1. otherwise chlorine-terminated Si(001)-2×1 surface, reaction I* + H* → HI(g) (recombinative desorption) at the two atoms of one dimer (Si-I and Si-H), simulation box cross-sectional area: 2.36 nm2: RPBE//r2SCAN+rVV10 (remark: r2SCAN+rVV10 missed its lab check on barriers; the saddle may be that of another motion) activation energy E_a 2.23 eV, ΔE‡_rev (adsorbed products → TS) 0.07 eV, overall energy barrier including desorption (largest rise from any state to a subsequent one) 2.31 eV
2. WO3 in the amorphous state, reaction W-O + NH3 → W-NH2 + H-O of one molecule with one W-O bond, for one 1.94 Å W–O bond chosen for its low-energy transition state, attacked W coordinated by 5 O, leaving O by 2 W, W–O–W angle 105°: rev-vdW-DF2 on r2SCAN+rVV10 geometries (remark: barely checked against measurements; a learned potential made the glass; other bonds change too; its cells are open ones, with large voids; probably about 0.2 eV too low, to judge by coupled cluster on molecules; the search is unsure in glasses with a metal) activation energy E_a from the lowest-energy pre-reaction state at the bond 1.08 eV
3. clean InN(000-1) 2x2, In adatom model, reaction N2H4(g) → N2H3* + H* (dissociative adsorption; N2H3 goes to the In adatom and H to the N rest atom) at an adatom and the nearest rest atom (bare In and bare N), slab model with a 1.30 nm² lateral cell: r2SCAN+rVV10 (remark: this method missed its lab check on barriers) E_a from the adsorbed state 0.28 eV, transition-state energy relative to the separated reactants -1.24 eV, reverse barrier 1.26 eV
4. clean GaP(110) surface, etch step NF3(g) → F (on 1 Ga) + NF2 (on 1 P) (NF3 breaking its N-F bond), periodic surface cell, 1.25 nm² in area: RPBE//r2SCAN+rVV10 (remark: not checked against measurements) E_a from the adsorbed state 0.22 eV, transition-state energy relative to the separated reactants 0.44 eV, reverse barrier 2.01 eV, E_a,overall (largest rise from any state to a later one) 0.44 eV
5. clean Si(001)-(2×1) surface, reaction Bi (adatom) + Si (top layer) → Bi (top layer) + Si (adatom) (an adatom's exchange into the top layer), slab model with a 2.36 nm² lateral cell: r2SCAN+rVV10 (remark: not checked against measurements) barrier height 1.34 eV, reverse barrier 1.46 eV
6. pristine (001) facet of anatase TiO2, etch step F2(g) → F (on 1 O and 2 Ti) + F (on 1 Ti), with the surface's Ti-O parted (F2 breaking its F-F bond), periodic surface cell, 1.28 nm² in area: r2SCAN+rVV10 (remark: not checked against measurements; no saddle was found; the surface is metastable, as it has a lower form) E_TS − E_IS 0.00 eV
7. CaF2(111), ligand transfer F* + Hhfac → hfac* + HF, which hands hfac to a top Ca atom (originally bonded to 7 F), periodic surface cell, 1.52 nm² in area: rev-vdW-DF2//r2SCAN+rVV10 (remark: r2SCAN+rVV10 missed its lab check on barriers; a lower path may exist; no saddle was found) E_a from the adsorbed state 0.95 eV
8. (0001) surface of fluorinated α-Al2O3, 10.2 F atoms/nm², ligand transfer F* + Al(CH3)3 → CH3* + AlF(CH3)2, which hands CH3 to a top Al atom (originally bonded to 2 O and 2 F; already with 1 CH3 in place of as many F), periodic surface cell, 1.37 nm² in area: ωB97M-V//r2SCAN+rVV10 (remark: r2SCAN+rVV10 missed its lab check on barriers; a higher saddle may lie on the way; a lower path may exist; the saddle may be that of another motion; the starting surface has a lower form) E_a from the adsorbed state 0.78 eV, transition-state energy relative to the separated reactants -0.57 eV
9. α-cristobalite SiO2(101) with 4.9 single silanols per nm², reaction O-Ni(C5H5)* + H2O + H2O → O-Ni(OH)* + CpH + H2O (co-reactant's ligand exchange; following O-H* + NiCp2 → O-Ni(C5H5)* + CpH; the grafted Ni is bonded to one O of the surface), 1.63 nm² cell: HSE06-D3(BJ)//r2SCAN+rVV10 (remark: r2SCAN+rVV10 missed its lab check on barriers; a higher saddle may lie on the way; a spin crossing wasn't calculated; the path was followed in a higher electronic state) E_a from the adsorbed state 2.27 eV, transition-state energy relative to the separated reactants 0.59 eV, ΔE‡_rev (adsorbed products) 0.56 eV, overall energy barrier including desorption (largest rise from any state to a later one) 2.38 eV
10. Cl-terminated Ge(001)-(2×1), reaction Sn (second layer) + Ge (top layer) → Sn (top layer) + Ge (second layer) (direct exchange between the top two layers; the two bonded atoms swap places directly, with no adatom or vacancy to help), slab model with a 2.56 nm² lateral cell: rev-vdW-DF2//r2SCAN+rVV10 (remark: not checked against measurements; a structure isn't fully relaxed) barrier height 1.48 eV, barrier of the reverse reaction, largest rise from a local minimum to a saddle point 1.72 eV
11. HfSiO4 in the amorphous state, reaction Si-O + CH3OH → Si-OCH3 + H-O of one molecule with one Si-O bond, at one 1.6 Å bond between the attacked Si (bonded to 4 O) and the leaving O (bonded to 1 Si and 1 Hf, bond angle 151°), selected for its low transition state: r2SCAN+rVV10 (remark: barely checked against measurements; a learned potential made the glass; other bonds change too; probably about 0.2 eV too low, to judge by coupled cluster on molecules; the search is unsure in glasses with a metal; includes the molecule's move from another atom, where it may react more easily; the attacked bond doesn't fully break) activation energy E_a from the lowest-energy pre-reaction state at the bond 1.41 eV
12. fivefold-coordinated site on the α-AlF3 (01-12) surface, ligand transfer F* + AlH(CH3)2 → H* + AlF(CH3)2, which hands H to a top Al atom (originally bonded to 5 F), periodic surface cell, 1.92 nm² in area: ωB97M-V//r2SCAN+rVV10 (remark: r2SCAN+rVV10 missed its lab check on barriers; a lower path may exist; the saddle may be that of another motion) E_a from the adsorbed state 2.12 eV, transition-state energy relative to the separated reactants -0.32 eV, barrier for the reverse step, starting from the adsorbed products 1.71 eV, overall barrier including desorption (largest rise from any state to a later one) 2.85 eV
13. pristine GaN(10-10), etch step NF3(g) → 3 F (each on 1 Ga) + N (on 1 N), which frees N2, with the surface's Ga-N formed, and Ga-N and Ga-N parted (NF3 breaking its N-F bond), simulation box with 0.99 nm² in-plane area: HSE06-D3(BJ)//r2SCAN+rVV10 (remark: not checked against measurements) E_a (from the adsorbed state) 0.41 eV, transition-state energy relative to the separated reactants 0.09 eV, reverse barrier 8.15 eV, overall activation barrier ΔE‡ (largest uphill difference between any state and a subsequent one) 0.41 eV
14. Ta2O5 in the amorphous state, reaction Ta-O + CH3OH → Ta-OCH3 + H-O of one molecule with one Ta-O bond, representative scissile bond of 2.03 Å, attacked Ta center 6-fold coordinated by O, departing O 3-fold by Ta, angled 130° and 135° from that bond: r2SCAN on r2SCAN+rVV10 geometries (remark: barely checked against measurements; a learned potential made the glass; other bonds change too; probably about 0.2 eV too low, to judge by coupled cluster on molecules; the search is unsure in glasses with a metal; includes the molecule's move from another atom, where it may react more easily; the attacked bond doesn't fully break) activation energy E_a from the lowest-energy pre-reaction state at the bond 1.69 eV
15. MgF2(110), ligand transfer F* + B(CH3)3 → CH3* + BF(CH3)2, which hands CH3 to a top Mg atom (originally bonded to 5 F), periodic surface cell, 1.58 nm² in area: HSE06-D3(BJ)//r2SCAN+rVV10 (remark: r2SCAN+rVV10 missed its lab check on barriers; a lower path may exist) E_a from the adsorbed state 2.27 eV, transition-state energy relative to the separated reactants 1.47 eV, barrier for the reverse step, starting from the adsorbed products 0.22 eV
16. a-Si:H with 10 at.% H (H12Si108 model), reaction Si-H + NH3 → Si-NH2 + H2 of one molecule with one Si-H bond, one 1.5 Å Si–H bond picked for a low transition state, attacked Si bonded to H at 1.50 Å and Si at 2.32, 2.36 and 2.37 Å, leaving H bonded to 1 Si: PBE0-D3(BJ) on r2SCAN+rVV10 geometries (remark: barely checked against measurements; a learned potential made the glass; probably about 0.2 eV too low, to judge by coupled cluster on molecules; the highest of 2 saddles) activation energy E_a from the lowest-energy pre-reaction state at the bond 0.72 eV
17. hydroxylated hexagonal La2O3(0001), with 10.0 OH per nm², reaction O-H* + O-Ta(NMe2)4* → (O)2Ta(NMe2)3* + HNMe2 (later ligand exchange; following O-H* + Ta(NMe2)5 → O-Ta(NMe2)4* + HNMe2; the grafted Ta is bonded to one O of the surface), 1.20 nm² cell: rev-vdW-DF2//r2SCAN+rVV10 (remark: r2SCAN+rVV10 missed its lab check on barriers) barrier height 0.30 eV, barrier of the reverse reaction, largest rise from a local minimum to a saddle point 0.24 eV
18. bare GaSb(110), etch step HF(g) → F (on 1 Ga) + H (on 1 Sb) (HF splitting its H-F bond, starting over Ga and Sb), 1.58 nm² cell: HSE06-D3(BJ)//r2SCAN+rVV10 (remark: not checked against measurements) E_a (from the adsorbed state) 0.63 eV, transition-state energy relative to the separated reactants 0.23 eV, reverse barrier 0.56 eV
19. bare InAs(110), etch step (*As)(*Br)InBr2 → the surface without it + InBr3(g) (InBr3 leaving; once the site has reacted with 3 Br2), 1.57 nm² cell: rev-vdW-DF2//r2SCAN+rVV10 (remark: not checked against measurements; a lower path may exist; no saddle was found) activation energy barrier 1.20 eV
20. hydroxylated β-Ga2O3(010) with 5.8 terminal and 5.8 bridging OH/nm², reaction OH* + AcOH → OAc* + H2O (surface group's replacement), slab model with a 1.37 nm² lateral cell: ωB97M-V//r2SCAN+rVV10 (remark: not checked against measurements) E_a from the adsorbed state 0.02 eV, transition-state energy relative to the separated reactants -1.27 eV, ΔE‡_rev (adsorbed products) 0.01 eV, overall energy barrier including desorption (largest rise from any state to a later one) 0.60 eV
21. amorphous Si2N2O with 1.7 NH2, 3.4 OH and 3.4 NH per nm², etch step (*NH)(*O)SiF2 + HCl(g) → (*NH)SiClF2 + *OH (HCl breaking the Si-O back bond; once the site has reacted with 1 HF), at the Si that starts bonded to F at 1.58, F at 1.60, O at 1.62 and N at 1.68 Å, whose 1.62 Å bond breaks, 1.18 nm² cell: rev-vdW-DF2//r2SCAN+rVV10 (remark: r2SCAN+rVV10 missed its lab check on barriers; a higher saddle may lie on the way; a proton is already shared or passed in the adsorbed state; its edge-sharing tetrahedra may be unusually reactive; one patch of a glass that a learned potential made; one site of one small amorphous model; the saddle covers only a later part of the step; the surface is metastable, as it has a lower form) E_a (from the adsorbed state) 1.79 eV
22. InP(110) surface without adsorbates, reaction Te (adatom) + P (top layer) → Te (top layer) + P (adatom) (an adatom's exchange into the top layer), slab model with a 1.47 nm² lateral cell: RPBE//r2SCAN+rVV10 (remark: not checked against measurements) barrier height 0.91 eV, reverse barrier 0.68 eV
23. β-Si3N4(0001) with 6.0 NH2 and 6.0 NH per nm², reaction N-SiHCl2* + N → N-SiCl2* + NH (hydrogen abstraction by a radical; following N-H* + SiHCl3 → N-SiHCl2* + HCl; the grafted Si is bonded to one NH of the surface), 1.50 nm² cell: HSE06-D3(BJ)//r2SCAN+rVV10 (remark: not checked against measurements) activation energy E_a measured from the adsorbed state 0.49 eV, transition-state energy relative to the separated reactants 0.40 eV, ΔE‡_rev (adsorbed products → TS) 0.33 eV, overall energy barrier including desorption (largest rise from any state to a subsequent one) 0.49 eV
24. clean GaAs(110), reaction Sb(CH3)3(g) → Sb(CH3)2* + CH3* (dissociative adsorption; Sb(CH3)2 goes to the As atom and CH3 to the Ga atom) at two top atoms that face each other across a trough (bare Ga and bare As), 1.35 nm² cell: ωB97M-V//r2SCAN+rVV10 (remark: r2SCAN+rVV10 missed its lab check on barriers; a higher saddle may lie on the way) E_a from the adsorbed state 1.73 eV, transition-state energy relative to the separated reactants 0.55 eV, reverse barrier 1.29 eV
25. bare Cu(111), reaction O2 → O* + O* (dissociative adsorption), 0.88 nm² cell: rev-vdW-DF2//r2SCAN+rVV10 (remark: r2SCAN+rVV10 missed its lab check on barriers) E_a from the adsorbed state 0.11 eV, transition-state energy relative to the separated reactants -0.81 eV, reverse barrier 2.17 eV
26. otherwise H-covered Ge(001)-2×1, reaction PCl3(g) → PCl2* + Cl* (dissociative adsorption) at the two atoms of one dimer (bare Ge and bare Ge), 2.56 nm² cell: rev-vdW-DF2//r2SCAN+rVV10 (remark: r2SCAN+rVV10 missed its lab check on barriers; a higher saddle may lie on the way) E_a from the adsorbed state 0.54 eV, transition-state energy relative to the separated reactants -0.16 eV, reverse barrier 1.79 eV, E_a,overall (largest energy increase from any state to a later one) 0.54 eV
27. pristine Co(0001) surface, reaction BCl3 → BCl2* + Cl* (dissociative adsorption), slab model with a 0.84 nm² lateral cell: r2SCAN+rVV10 (remark: this method missed its lab check on barriers) E_a from the adsorbed state 0.03 eV, transition-state energy relative to the separated reactants -1.42 eV, reverse barrier 0.65 eV, E_a,overall (largest energy increase from any state to a later one) 0.03 eV
28. fluorine-passivated Si0.5Ge0.5(100)-2×1 surface with a single F bonded to every dimer atom, etch step (*Si)GeF3 + HF(g) → *SiH + GeF4(g) (HF breaking the last Ge-Si back bond; once the site has reacted with 2 F2), at the Ge that starts bonded to F at 1.70, F at 1.76, F at 1.76, F at 2.27 and Si at 2.37 Å, whose 2.37 Å bond breaks, 1.22 nm² cell: HSE06-D3(BJ)//r2SCAN+rVV10 (remark: r2SCAN+rVV10 missed its lab check on barriers; one random arrangement of the alloy) E_a (from the adsorbed state) 2.08 eV, transition-state energy relative to the separated reactants 1.81 eV, overall energy barrier (largest increase from any state to a subsequent one, including desorption) 2.08 eV
29. Ru(10-10) with 1.1 Cl per nm² on its terrace, etch step *RuOCl + *Cl → RuOCl2(g) (the Ru is an adatom, and takes Cl from the terrace), 0.92 nm² cell: r2SCAN+rVV10 (remark: not checked against measurements; r2SCAN+rVV10's magnetism here may be an artefact) activation energy barrier 0.45 eV, barrier for the reverse step, starting from the adsorbed products 0.10 eV
30. hydrogenated amorphous silicon carbide (SiC:H) with 42% H (modelled as Si40C44H60), reaction Si-H + HBr → Si-Br + H2 of one molecule with one Si-H bond, at one 1.48 Å bond picked as typical, with the attacked Si bonded to 1 H, 1 C and 2 Si, and the leaving H to 1 Si: r2SCAN+rVV10 (remark: barely checked against measurements; the glass is a bond-switching model; other bonds change too; probably about 0.2 eV too low, to judge by coupled cluster on molecules; the highest of 2 saddles; the molecule is no longer intact at the start; a higher saddle may lie on the way) activation energy E_a from the lowest-energy pre-reaction state at the bond 1.98 eV
31. hydroxylated (0001) surface of wurtzite-type ZnO, bearing 5.6 bridging OH groups per square nanometre, reaction O-Sn(iPr)(NMe2)2* + H2O → O-Sn(iPr)(NMe2)(OH)* + HNMe2 (co-reactant's ligand exchange; following O-H* + Sn(iPr)(NMe2)3 → O-Sn(iPr)(NMe2)2* + HNMe2; the grafted Sn is bonded to one O and one OH of the surface), slab model with a 1.08 nm² lateral cell: ωB97M-V//r2SCAN+rVV10 (remark: r2SCAN+rVV10 missed its lab check on barriers; a higher saddle may lie on the way; a lower path may exist; the barrier may be largely the molecule's release from another site; the polar slab has an unscreened field) E_a from the adsorbed state 1.12 eV, transition-state energy relative to the separated reactants 0.07 eV, ΔE‡_rev (adsorbed products) 1.08 eV
32. LiF(100), ligand transfer F* + Si(CH3)4 → CH3* + SiF(CH3)3, which hands CH3 to a top Li atom (originally bonded to 5 F), 1.18 nm² cell: ωB97M-V//r2SCAN+rVV10 (remark: r2SCAN+rVV10 missed its lab check on barriers; a lower path may exist) E_a from the adsorbed state 2.93 eV, transition-state energy relative to the separated reactants 2.62 eV, barrier for the reverse step, starting from the adsorbed products 0.01 eV